Simulation summary

## wurtzite gallium nitride, Mg–Fe complex (Mg_Ga–Fe_Ga), charge -1, Cs symmetry, local vibrational mode: the highest of 3, in a phonon gap
DFT-r2SCAN results
KE(defect Mg)/KE(mode): 0.40
normalized kinetic energy distribution (KED) weight of the Ga atom contributing most to the mode out of 5 nearby: 0.09
normalized kinetic energy distribution (KED) weight of the Ga atom contributing 2nd most to the mode out of 5 nearby: 0.08
fraction of the mode's kinetic energy on a nearby Ga atom (3rd largest contribution among 5 such atoms): 0.07
fraction of the mode's kinetic energy on an N atom 2.03 Å from the defect's Mg (larger fraction of 2 such atoms): 0.04
normalized kinetic energy distribution (KED) weight of the Ga atom contributing 4th most to the mode out of 5 nearby: 0.03